Simulation summary

When TiFe3Co8Al4 [Pm-3m] is calculated with r²SCAN, the magnetic moment per atom is 1.0 μB per atom.